Computed values

crystal; space group; system; method; remark; ω_max(Γ) [cm⁻¹]; measured
Mn5Ga2C3; R-3m; -; MACE-MPA-0 (machine-learned potential); without LO-TO splitting; 530; -
Sr2Au2AsSb; P-6m2; -; MACE-MPA-0 (machine-learned potential); without LO-TO splitting; 168; -
Ca2SrUO6; R-3; -; MACE-MPA-0 (machine-learned potential); without LO-TO splitting; 676; -
In₅P₂As₂Sb; R3m; -; GFN1-xTB (tight binding); without LO-TO splitting; 332; -
Zr2HfCu3; P4/mmm; -; PBEsol; without LO-TO splitting; 170; -
Mg2HfZrN4; P2/m; -; PBEsol; without LO-TO splitting; 647; -
Pb₂SrBaTe₄; P2/m; -; SOGGA; without LO-TO splitting; 123; -
V2Rh2GaAl; P-6m2; -; HSE06; without LO-TO splitting; 348; -
Ga₂AgPd; P4/mmm; -; HSE06; without LO-TO splitting; 179; -
Mg₃Hg₂S₄Se; R3m; -; SevenNet-0 (machine-learned potential); without LO-TO splitting; 337; -
TaIr7; Fm-3m; -; PET-MAD-S 1.6 (machine-learned potential); without LO-TO splitting; 203; -
B3 MgTe; -; (110)-plane biaxial strain: +1%, cell clamped out of plane; PBEsol; without LO-TO splitting; 232; unstrained MgTe (phase not stated): zone-centre TO phonon 235 cm⁻¹ (300 K, Raman spectroscopy)
CdPbSTe; R3m; -; PBEsol; without LO-TO splitting; 241; -
HfSi₃C₄; Amm2; -; GFN1-xTB (tight binding); without LO-TO splitting; 768; -
CdZrSi2O7; C2; -; MACE-MPA-0 (machine-learned potential); without LO-TO splitting; 1014; -
Al₅SeS₄; Immm; -; PBEsol; without LO-TO splitting; 289; -
SnRh₇; Fm-3m; -; GFN1-xTB (tight binding); without LO-TO splitting; 246; -
Rb2ZnCl2Br2; I4/mmm; -; PBEsol; without LO-TO splitting; 197; -
IrCo₃Rh₈Mo₄; Cm; -; MACE-MPA-0 (machine-learned potential); without LO-TO splitting; 238; -
BeCd₇S₆Se₂; P3m1; -; SevenNet-0 (machine-learned potential); without LO-TO splitting; 533; -
Al₇LiSr₂; P-4m2; -; MACE-MPA-0 (machine-learned potential); without LO-TO splitting; 346; -
CaSiSeO₆; P312; -; SevenNet-l3i5 (machine-learned potential); without LO-TO splitting; 725; -
CS14; R-3m; at 3 GPa; HSE06+D3(BJ); without LO-TO splitting; 1562; -
MgCdSn2O4; Pmm2; -; SevenNet-0+D3(BJ) (machine-learned potential); without LO-TO splitting; 598; -
In₅Pt₂Zr; I4/mmm; -; PET-OMat-S (machine-learned potential); without LO-TO splitting; 158; -
SnScN₂; P4/mmm; -; PET-OMAD-S (machine-learned potential); without LO-TO splitting; 416; -
ZnRu₄V₃; R-3m; -; PET-OMat-S (machine-learned potential); without LO-TO splitting; 244; -
Ru₅Ge₂Si₃; P2/m; -; MACE-MPA-0 (machine-learned potential); without LO-TO splitting; 342; -
Pb₂HfSrO₆; P4mm; -; SevenNet-l3i5 (machine-learned potential); without LO-TO splitting; 674; -
Ir₉CrSc₂; P4/mmm; -; PET-OMat-S (machine-learned potential); without LO-TO splitting; 260; -
HgMg2SeTe2; C222; -; PBEsol; without LO-TO splitting; 288; -
Ni₂Mn₃; P4/mmm; -; SevenNet-0 (machine-learned potential); without LO-TO splitting; 292; -